Calculated properties

Formula & Space group & Functional & Result \\
\hline
NaCrNpO6 (sodium chromium neptunium oxide) & C2/c & r2SCAN shifted to the HSE06 gap & calculated absorption onset energy minus bandgap 0.18 eV; photon energy at which the direct absorption coefficient reaches 10 μm⁻¹ 3.28 eV; direct optical absorption coefficient α at λ = 589 nm 0.00 per μm; ideal solar cell efficiency for a 0.5 μm thick absorber with direct absorption only 13.2 % \\
ordered CoTe1.5Se0.5 & C2/m & HSE06 & calculated electronic band gap E_g with SOC included 0.00 eV \\
intermetallic YPd9Zn2 & P4/mmm & r2SCAN & modulus of rigidity 37.2 GPa; Young modulus 103 GPa; Poisson coefficient 0.39; density 10.6 g/cm^3; bulk modulus (K) 155 GPa; universal elastic anisotropy (A_U) 3.3 \\
intermetallic Sc2AuGa3 & Pmm2 & r2SCAN & worst-axis resistivity scaling figure of merit ρ_0 × λ 22.0 ×10⁻¹⁶ Ω m²; spin polarization P of the electric current -3 % \\
Rb3NaU3S8 (rubidium sodium uranium sulfide) & R-3m & r2SCAN+rVV10 & electron band mass 4.30 m0 \\
Tl2CeU3O12 (thallium cerium uranium oxide) & R-3m & r2SCAN & hole effective mass m_h* in the (001) plane 2.7 m0; m_h* along c 6.3 m0 \\
Cs2Fe2Br7 (cesium iron bromide) & Cm & r2SCAN+U+rVV10 shifted to the HSE06 gap & calculated absorption onset energy minus bandgap 0.00 eV; photon energy at which the direct absorption coefficient reaches 10 μm⁻¹ 2.12 eV; direct optical absorption coefficient α at λ = 589 nm 0.00 per μm; ideal solar cell efficiency for a 0.5 μm thick absorber with direct absorption only 9.5 % \\
PdPtF5 (palladium platinum fluoride) & C2/c & r2SCAN & modulus of the Pd atomic spin moment with SO coupling 1.01 Bohr magnetons \\
Zr3Te2S4 & P3m1 & HSE06 & calculated electronic band gap E_g with SOC included 0.00 eV \\
intermetallic Mg4Ag3In & P4/mmm & r2SCAN & average QTAIM atomic volume of Mg 6.5 Å^3; average QTAIM atomic volume of Ag 30.6 Å^3; average QTAIM atomic volume of In 34.4 Å^3 \\
KCoMoCl6 (potassium cobalt molybdenum chloride) & C2 & r2SCAN+U+rVV10 & effective mass of holes at 11° to the a-axis 2.5 m0; hole effective mass along b 3.9 m0; valence-band hole effective mass at an angle of 11° to the reciprocal axis c* 4.8 m0 \\
ordered YMg0.25Zn0.75 & Pmmm & r2SCAN & perceptual lightness L* 76; CIELAB a* 1; b* 0.00; chroma C* 1 \\
Ni10SnP3 & P-3m1 & r2SCAN & optical reflectivity R at 450 nm 45 %; optical reflectivity R at 550 nm 51 %; optical reflectivity R at 633 nm 55 %; optical reflectivity R at 650 nm 56 % \\
intermetallic Zr2Cu5Zn5 & Pmmm & r2SCAN & C11 255 GPa; C12 74.7 GPa; C13 80.6 GPa; C22 229 GPa; C23 95.1 GPa; C33 231 GPa \\
BaPuTi2O6 (barium plutonium titanium oxide) & Pmmm & HSE06 & calculated band gap 0.0 eV \\
MoFe3Pt12 & P4/mmm & r2SCAN & calculated electronic band gap E_g with SOC included 0.00 eV \\